revPBE predicts that the (110) face of LaAg₂Mg in #225 (slab thickness = 7.6 Å) (remark: doubtful: it includes the strain energy of another functional's geometry) has a specific surface energy of 0.64 J/m². SevenNet-l3i5 (machine-learned potential) gives the (11-20) surface of rhombohedral Al4C3 in R-3m (8.3 Å film) a specific surface energy of 1.78 J/m². DFT (PBE) gives the (112̄0) face of tungsten dinitride in #187 (slab thickness = 7.2 Å) (remark: doubtful: it includes the strain energy of another functional's geometry) a specific surface energy of 3.57 J/m². DFT (PBE) predicts that the (010) surface of GeSiO4 in Cc (4.4 Å film) has a specific surface energy of 0.44 J/m². PET-OMAD-S (machine-learned potential) gives the (101̄0) face of AlIn₂P₃ in #164 (slab thickness = 9.9 Å) a specific surface energy of 0.75 J/m². SevenNet-l3i5 (machine-learned potential) gives the (101̄0) face of iron palladium in #166 (slab thickness = 6.3 Å) a specific surface energy of 1.38 J/m². DFT (LDA) predicts that the (10-10) surface of Ti3CN2 in P-3m1 (7.9 Å film) (remark: doubtful: it includes the strain energy of another functional's geometry) has a specific surface energy of 3.51 J/m². DFT (PBE) gives the (112̄0) face of AlB₂P₃ in #156 (slab thickness = 6.8 Å) a specific surface energy of 0.86 J/m². DFT (PBEsol) predicts that the (010) surface of CoPtCu5 in Cm (3.9 Å film) has a specific surface energy of 2.05 J/m². DFT (PBE) gives the (100) face of Ti₂GeSi₃ in #5 (slab thickness = 4.2 Å) a specific surface energy of 1.45 J/m². DFT (r2SCAN) predicts that the (001) face of fcc elemental ruthenium (slab thickness = 7.5 Å) (remark: doubtful: it includes the strain energy of another functional's geometry) has a specific surface energy of 3.13 J/m². SCAN gives the (010) face of cotunnite-type calcium dihydride in #62 (slab thickness = 5.3 Å) (remark: doubtful: it includes the strain energy of another functional's geometry) a specific surface energy of 0.76 J/m².